Computed values

According to SCAN, GaAl2Pd3Zr3 in Amm2 (ordered Amm2 structure with 50% unlike-atom pairs) (remark: doubtful: it includes the strain energy of another functional's geometry) has a relative energy vs. the Amm2 ordering with 33% heteroatomic pairs of 0.376 meV per atom.